Simulation summary

compound & space group & case & method & remark & EA [eV] & expt. \\
\hline
RbLuOS & R3m, No. 160 & (11$\bar{2}$0) facet, 3.7 Å film & DFT-PBE & - & 2.00 & - \\
alpha-MoO3 & Pnma & sheet, 1 layer & r2SCAN+rVV10 & - & 6.75 & MoO3 (Pnma): electron affinity 6.4 eV \\
InGaSe$_{2}$ & R3m, No. 160 & 2D sheet, 1 layer & HSE06@PBE & doubtful & 4.14 & - \\
LaSi$_{2}$NbO$_{8}$ & I$\bar{4}$m2, No. 119 & (100) facet, 10.4 Å film & HSE06@PBE & - & 3.84 & - \\